Calculated properties

* freestanding Hf0.5Zr0.5O2 membrane with (211) faces and 5 cation layers, derived from the antipolar orthorhombic Pbca polymorph, bare slab with cations ordered in alternating Hf and Zr planes, Miller indices for a 10.0 × 5.2 × 5.1 Å cell: r²SCAN+rVV10 (remark: not checked against measurements) surface energy (mean of both faces) 1.56 J/m², ΔE vs. bulk monoclinic (P21/c) 460.3 meV per cation, bulk energy difference ΔE, parent phase minus monoclinic (P21/c) phase 21.6 meV per cation, size of the vacuum-level shift from one face to the other 0.05 eV